DFT results

Formula; Symmetry; Case; Method; Remark; Result
MgHg3S3Se; R3m, #160; V_Mg⁰ defect, supercell of 32 atoms; r2SCAN; -; "average outward movement of the atoms coordinating the defect site -0.019 Å; largest host-atom relaxation distance 0.199 Å"
Ti5Pt4Pd; P4/mmm; neutral Ti vacancy (site 2 of 3), 40-atom cell; r2SCAN; -; density of states within about 0.4 eV of the Fermi energy 0.987 states/eV per atom
YScGe2O7; C2; neutral O vacancy (site 3 of 4), 33-atom cell, from the pure elements; LDA; doubtful: it includes the strain energy of another functional's geometry; defect formation energy 4.07 eV
Ta4Nb3; R-3m, #166; (0001) surface, 19.8 Å slab; r2SCAN; -; "average nearest-neighbor distance 2.766 Å; film thickness (nucleus to nucleus) 18.26 Å; minimum atomic pair distance r_min 2.544 Å"
TiRu2Ni3Al4; -; (110) thin film, approximately 8 Å thick, with Pt on the outermost Al sites; PBEsol; -; work function φ 5.15 eV
FrCsMn2Br6; P-6m2, #187; -; HSE06; not the ground state; magnetization M 1.00 Bohr magnetons per atom
y-Y2Si2O7; -; H_O defect (site 5 of 5), 1/28 substitution; PBEsol; -; "calculated largest energy gap near the Fermi level 3.382 eV; calculated E_gap (HOMO-LUMO) 0.910 eV"
ScAgP2O7; C2, #5; -; PBEsol; -; "a 6.799 Å; unit-cell parameter b 8.500 Å; lattice parameter c 4.674 Å"